DFT (r2SCAN) predicts that tetragonal RuRh2Pt (P4mm, tetragonal) has a formation energy of 0.00 eV/atom.
DFT (PBEsol) gives RhNi2Te6 (P-31m) a formation energy of -0.32 eV/atom.
DFT (PBEsol) predicts that monoclinic In10N2AsP5Sb2 (Pm, monoclinic) has a formation energy of 0.01 eV/atom.
DFT (r2SCAN) predicts that rhombohedral MgPb3S4 (R-3m, rhombohedral) has a formation energy of -0.87 eV/atom.
r2SCAN+D3(BJ) predicts that rhombohedral InSb2Te4 (R-3m, rhombohedral) has a formation energy of -0.19 eV/atom.
r2SCAN+SOC gives Sr2Au2Bi (P4/mbm) a formation energy of -0.81 eV/atom.
DFT (PBEsol) predicts that monoclinic ordered AlP0.6As0.4 (Cm, monoclinic) has a formation energy of -0.52 eV/atom.
PBEsol+D3(BJ) gives SrAgAuSiTe3Se (P1) (remark: doubtful: it includes the strain energy of another functional's geometry) a formation energy of -0.39 eV/atom.